Calculated properties

CoMn₅ in C2/m | DFT-r2SCAN | number of 3d electrons per manganese atom in filled states: 5.6 | occupied Mn 3d band centre relative to E_F: -3.42 eV | number of 3d electrons per cobalt atom in filled states: 7.8 | occupied Co 3d band centre relative to E_F: -2.37 eV
LaAuIn3 in I4mm | DFT-r2SCAN | number of 5s electrons per indium atom in filled states: 1.1 | occupied In 5s band centre relative to E_F: -5.89 eV | number of 5p electrons per indium atom in filled states: 2.2 | occupied In 5p band centre relative to E_F: -3.13 eV